bare Ru(0001) vs. a-HfO2 (6.7 OH/nm²), initial uptake of HfCl4 after the inhibitor (dimethylamino)trimethylsilane (100 Pa; a full layer wherever it stays), precursor supplied at 10 Pa / transition-state theory on optB88-vdW//r2SCAN+rVV10 (no better than guessing on published processes) (remark: r2SCAN+rVV10 missed its lab check on sticking probabilities; first steps on ideal surfaces, not a film's selectivity; one patch of a glass that a learned potential made; the limits are for a further step that takes 1 s or no time; this approach missed its lab check on selectivity; uptake on HfO2 may be too high; uptake on Ru(0001) is rough) / lower limit of log10 of the uptake rate on Ru(0001) over that on HfO2 (150 °C) -9.2 / lower limit of log10 of the uptake rate on Ru(0001) over that on HfO2 (250 °C) -8.1 / upper limit of log10 of the uptake rate on Ru(0001) over that on HfO2 (150 °C) -6.4 / upper limit of log10 of the uptake rate on Ru(0001) over that on HfO2 (250 °C) -4.8